Relaxed structures from a DFT study of a free-standing (010) film of 6 cation layers cut from antipolar orthorhombic (Pbca) HfO2; indexed on a 10.0 × 5.2 × 5.0 Å cell, with 2 H2O taken up on each face per 50 Å² cell

They can include metastable forms, forms that only their symmetry keeps from distorting, and reference structures, such as a clean host or a free molecule. Many lattices were held, and may come from another functional. Learned potentials proposed many of the starting structures, and made any amorphous part.

A film (8 H, 24 Hf and 52 O atoms), relaxed in r2SCAN+rVV10:
84
Lattice="5.0416 0 0 0 9.9764 0 0 0 30.8" pbc="T T F"
H 3.073 0.168 7.015
H 0.656 9.583 7.069
H 3.411 5.956 7.328
H 0.936 3.79 7.459
O 0.071 0.131 7.633
O 2.732 5.344 7.648
O 0.233 4.428 7.7
O 2.59 9.661 7.697
O 2.225 2.568 8.013
O 0.092 7.354 7.964
Hf 3.646 3.739 8.788
Hf 1.181 6.051 8.945
Hf 3.995 8.695 8.905
Hf 1.367 1.097 9.014
O 4.594 2.095 9.508
O 2.856 7.154 9.595
O 2.459 4.714 10.22
O 4.967 4.82 10.174
O 2.574 9.778 10.194
O 0.06 9.764 10.272
O 0.425 7.211 10.692
O 1.98 2.154 10.787
Hf 3.798 1.156 11.303
Hf 3.721 6.14 11.269
Hf 1.19 3.833 11.664
Hf 1.307 8.806 11.677
O 4.387 2.911 12.141
O 3.134 7.883 12.174
O 0.036 0.233 12.734
O 2.451 5.227 12.71
O 2.557 0.26 12.866
O 4.973 5.252 12.856
O 1.849 2.91 13.435
O 0.633 7.881 13.425
Hf 3.727 3.853 13.909
Hf 3.803 8.835 13.918
Hf 1.239 1.161 14.282
Hf 1.248 6.14 14.281
O 4.383 2.107 14.742
O 3.137 7.091 14.756
O 5.023 4.761 15.349
O 2.51 9.754 15.349
O 2.502 4.761 15.451
O 5.03 9.754 15.452
O 0.617 7.091 16.045
O 1.862 2.107 16.058
Hf 3.76 1.161 16.518
Hf 3.769 6.141 16.519
Hf 1.206 3.853 16.891
Hf 1.282 8.835 16.882
O 4.37 2.91 17.365
O 3.154 7.881 17.375
O 0.037 0.26 17.934
O 2.453 5.252 17.944
O 2.556 0.234 18.066
O 4.971 5.227 18.09
O 0.613 7.883 18.627
O 1.866 2.911 18.659
Hf 3.711 3.834 19.136
Hf 3.827 8.807 19.123
Hf 1.277 1.157 19.497
Hf 1.2 6.14 19.531
O 4.501 2.154 20.013
O 2.945 7.212 20.109
O 2.581 9.765 20.528
O 4.98 4.714 20.58
O 2.446 4.821 20.626
O 0.054 9.778 20.606
O 0.334 7.155 21.205
O 2.073 2.095 21.293
Hf 3.888 1.098 21.787
Hf 3.701 6.052 21.855
Hf 1.475 8.695 21.895
Hf 1.126 3.74 22.012
O 4.746 2.568 22.787
O 2.612 7.353 22.836
O 2.754 4.429 23.1
O 0.07 9.661 23.103
O 2.593 0.13 23.167
O 0.212 5.345 23.152
H 3.457 3.79 23.341
H 0.89 5.957 23.471
H 3.177 9.583 23.731
H 0.553 0.169 23.785
